{"formula": "zinc-blende InP", "sg": "F-43m", "case": "As on In's site, charge +1, spin 1/2, about Td symmetry, nucleus: In with 4 P at 2.56 Å, 4.97 Å from the atom with the most spin, mean of 12 alike", "xc": "PBEsol on HSE06 geometries", "remark": "the isotropic part lacks core polarization", "isotropic ¹¹⁵In hyperfine coupling a [MHz]": -3.51, "axial ¹¹⁵In hyperfine coupling b (A∥ = a + 2b) [MHz]": -0.12}
{"formula": "bixbyite indium oxide", "case": "magnesium–nitrogen complex (Mg(In)–N(O)), charge +1, spin 1/2, on the In site with 6 O at a mean 2.19 Å, about C1 symmetry, nucleus: In with 5 O at 2.12 to 2.24 Å and 1 N at 2.29 Å, 2.29 Å from the atom with the most spin", "xc": "r2SCAN on HSE06 geometries", "remark": "the isotropic part lacks core polarization", "isotropic ¹¹⁵In hyperfine coupling a [MHz]": -126, "axial ¹¹⁵In hyperfine coupling b (A∥ = a + 2b) [MHz]": 2.28}